β-silicon nitride, C<sub>i</sub> center, defects of charge -2 at 1×10²⁰ cm⁻³, no scattering by free electrons or holes, mean over crystal directions / HSE06 (partly with r2SCAN force constants) + T-matrix and Boltzmann transport (remark: the same calculation in r2SCAN missed its lab check on dopants that give free carriers; the defect's scattering is probably a little low; this method makes the pure crystal's conductivity far too high) / increase in thermal resistivity at 300 K: 6.7 m K/kW